Simulation summary

At the rev-vdW-DF2 level, a parallel bilayer of ZrSe2 in AbC BcA stacking (sites lettered from the bottom, anions in capitals) (remark: not checked against measurements; sensitive to the choice of valence shells) shows an interlayer sliding energy measured from the AbC AbC registry of 39.77 meV per unit cell and a vertical distance between the nearest atomic planes of adjacent layers of 3.159 Å.

At the HSE06 on r²SCAN geometries level, an O atom (bonded to 2 Ga and 1 Zn; 3.46 Å from the defect) at an O vacancy (charge 0; the missing O was bonded to 3 Ga; nearest metals Ga at 1.6 Å, Ga at 1.7 Å, Ga at 2.4 Å, Ga at 2.8 Å and Ga at 3.2 Å) in amorphous In-Ga-Zn oxide (In:Ga:Zn = 1:4:1) (remark: such values missed their lab check; a learned potential made the glass) shows a C_Q(¹⁷O) of 5.93 MHz.

According to r²SCAN+rVV10, planar-constrained hexagonal h-Al0.67Sc0.33N with 25% of the cations replaced by Ga (stress-free, Al20Sc16Ga12N48 SQS supercell, one configuration) has an effective coordination number (ECN) of Al of 4.4, a mean Al bond length of 1.972 Å, an effective coordination number (ECN) of Ga of 4.4, a mean Ga bond length of 2.011 Å, an effective coordination number (ECN) of Sc of 4.8 and a mean Sc bond length of 2.116 Å.

At the r²SCAN on r²SCAN+rVV10 geometries level, one NH3 molecule in BPSG with an atomic ratio B:P:Si = 3:2:14 (modeled as Si28B6P4O75) (remark: not checked against measurements; the glass is a bond-switching model; in some cells a lower path may be missing, or the barrier is only a lower bound for its path) shows a median activation energy of permeability for 5 model cells (peak of the lowest-barrier path across the glass, gas-phase reference) of 0.61 eV.

According to ωB97X-D3(BJ), gaseous BiH3 (name: bismuth trihydride) has a stockholder (Hirshfeld) charge on Bi of 0.20 e and a partial charge per H atom (Hirshfeld) of -0.07 e.

According to DFT (r2SCAN), vacant O site near the boundary between non-crystalline Al2O3 and non-crystalline InGa3Zn2O8 (d_int = 4.9 Å (in a-InGa3Zn2O8, from interface #1)) (remark: one site in one model; one charge is only metastable; the glass itself may hold the carrier; the same calculation in HSE06 missed its lab check) has a +1/0 trap level above the valence band edge of amorphous InGa3Zn2O8 of 1.82 eV.

According to r²SCAN-D4//ωB97X-D3(BJ), the gas-phase dissociative ionization e⁻ + AlH2(NHMe) → AlH2⁺ + NHMe + 2 e⁻ (remark: not checked against measurements) has a thermochemical threshold at 0 K of 11.34 eV.

At the PBE0-D3(BJ) level, the gas-phase reaction ZnCl(NEt2) → ZnCl(NHEt) + C2H4 (remark: not checked against measurements) shows a one-step enthalpy of the transition state relative to the reactants at 298 K of 263.6 kJ/mol and an entropy of activation at 298 K and 1 bar (one step) of 4 J/(mol K).

At the RPBE on rescaled r²SCAN geometries level, a free-standing 1.17 nm diameter [100] nanowire of RuAl [Pm-3m] (24 atoms per repeat, as Al12Ru12) (remark: not checked against measurements) shows an excess energy with respect to bulk at 0 K of 0.676 eV per atom and an excess energy normalized by the nominal surface area at 0 K of 2.32 J m⁻².

At the PBE0-D4//rev-vdW-DF2 level, gaseous Zr2F8 in the saturated vapor over solid ZrF4 (framework structure, space group P42/m, 8 formula units per primitive cell) (remark: the same calculation in rev-vdW-DF2 missed its lab check on differences between like compounds; melting and decomposition are ignored) shows a y_i at T_sat(1 Torr) of 0.00059.

At the r²SCAN-D4/SMD//B3LYP-D4 level, HF2⁻-induced splitting of GeF3-OGe(OH)3 (GeO2 model cluster) at its Ge–O bond under aqueous conditions (3 extra explicit H2O, [etchant] = 1 M, associative pathway) (remark: this method missed its lab check) shows a Gibbs free energy of activation ΔG‡ at 25 °C for the greatest climb from the reactants or any previously reached minimum (whether or not on the path) of 49.4 kJ/mol and a log10 of the per-bond transition state theory rate in s⁻¹ at 25 °C in 1 M etchant of 4.1.

At the r²SCAN-D4//ωB97X-D3(BJ) level, the gas-phase dissociative ionization e⁻ + TiCp(NH2)2 → TiCp(NH2) + NH2⁺ + 2 e⁻ (remark: not checked against measurements) shows a thermochemical threshold at 0 K of 14.90 eV.